Calculated properties

Compound  Space group  Method  Remark  Mixing enthalpy with respect to Pm Ir₄Ni₄Ge₃Si₅ and Pm Ir₄Pd₄Ge₃Si₅ [meV/atom]
Pd₃NiIr₄Ge₃Si₅  Pm, no. 6  DFT (PBE)  doubtful: it includes the strain energy of another functional's geometry  8.336